Simulation summary

## TaNb4Mn5 (P4/mmm), (101) surface, 5.9 Å film
r2SCAN meta-GGA results
mean density of states in a window of roughly ±0.2 eV centred on EF: 0.809 states/eV per atom

## NbPt₆Ni₂ (C2/m), (100) surface plane, film thickness 5.5 Å
DFT (PBEsol) results
work function Φ: 5.23 eV

## La₃YSi₄ (Amm2)
r2SCAN meta-GGA results
calculated density: 5.149 g/cm³
mean nearest-neighbor separation: 2.798 angstrom
a: 6.552 angstrom
b lattice parameter: 4.495 angstrom
c lattice constant: 13.53 angstrom
mean interatomic distance between lanthanum and its 6 nearest neighbouring atoms: 3.167 angstrom

## HfTaSeTe₃ (Pm)
r2SCAN+rVV10 results
mean atomic volume: 27.5 Å^3/atom

## NaAgIn2Te4 (I-42m)
r2SCAN meta-GGA results
mean atomic volume: 35.9 Å^3/atom

## MoNi5 (Cmmm)
r2SCAN meta-GGA results
mean density of states in a window of roughly ±0.4 eV centred on EF: 1.028 states/eV per atom

## Al₅P₃As₂ (C2), V_{As}[0] center, pure-element reservoirs, 30-atom supercell
DFT-LDA results
remark: doubtful: it includes the strain energy of another functional's geometry
defect formation energy: 4.42 eV

## SrYPb₆ (Fm3̄m)
optB88-vdW results
E_form: -0.37 eV/atom

## TeO3 (P6322), neutral H interstitial, 48-atom cell, O-rich
r2SCAN meta-GGA results
defect formation energy: -0.93 eV

## GeGaSbSe (P3m1)
optB86b-vdW results
remark: doubtful: it relaxed to a cell whose proportions differ from the given one's by over 8%
lowest zone-centre optic mode frequency (negative when imaginary): 48.04 cm-1

## Ta₂CrSe₆ (C2/m), freestanding sheet, number of layers: 1
HSE06 hybrid DFT results
work function Φ: 4.93 eV

## Ti₃MoCu₂ (P4/mmm)
EAM (force field) results
remark: doubtful: it relaxed to a cell whose proportions differ from the given one's by over 8%
arithmetic mean of the Voigt and Reuss shear moduli: 52.73 GPa
VRH-averaged elastic modulus E: 139.0 GPa
second-order elastic constant C11: 168.7 GPa
second-order elastic constant C12: 108.0 GPa
second-order elastic constant C13: 109.7 GPa
second-order elastic constant C33: 153.6 GPa